Computed values

HSE06 predicts that NbW2C2Si [Cm] (remark: doubtful: it includes the strain energy of another functional's geometry) has a formation energy of 0.15 eV per atom.
r2SCAN+SOC gives Sn2Ga2SrBa [P4mm] a formation energy of -0.43 eV per atom.
PET-OMat-S (machine-learned potential) predicts that TaW5Mo2 [I4/mmm] has a formation energy of -0.05 eV per atom.
PBEsol+SOC gives AgPd [Fd-3m] (remark: doubtful: it includes the strain energy of another functional's geometry) a formation energy of -0.05 eV per atom.
r2SCAN predicts that Mo4Sn3PbO16 [R3] has a formation energy of -1.91 eV per atom.
r2SCAN-L gives AuNiPt4 [P4/mmm] a formation energy of -0.02 eV per atom.
PBEsol predicts that IrSiTe [P21/c] has a formation energy of -0.53 eV per atom.
PBEsol gives Ta2Hf2CN3 [P4mm] a formation energy of -1.37 eV per atom.
BEEF-vdW predicts that CsH2I [Pmmn] (remark: doubtful: it relaxed to a cell whose proportions differ from the given one's by over 8%) has a formation energy of -0.88 eV per atom.
rev-vdW-DF2 gives AuCuBa2 [R3m] a formation energy of -0.41 eV per atom.
LDA predicts that RbNa2Bi [Fm-3m] has a formation energy of -0.43 eV per atom.
MACE-MPA-0 (machine-learned potential) predicts that Ru3Ta2Hf [P4/mmm] has a formation energy of -0.47 eV per atom.